transition-state theory on optB88-vdW//r2SCAN+rVV10 run on W (110), bare, reaction [C3H7O]* + HfCp(NMe2)3 → NMe2* + [C3H7O]Hf(C5H5)(NMe2)2 (HfCp(NMe2)3 = (cyclopentadienyl)tris(dimethylamido)hafnium) at a full inhibitor layer of isopropanol (bound by iPrOH → C3H7O* + ½ H2; 4.0 per nm²), 1.48 nm² supercell, gas pressure 10 Pa (remark: not checked against measurements; a structure isn't fully relaxed; an inhibitor lifts off the surface, over an unknown barrier; an upper limit; from a constrained structure, not a true saddle; the true top may be higher; with estimated vibrations) finished: log10 of the surface reaction rate constant relative to the adsorbed state, k in s⁻¹, T = 250 °C = -13.6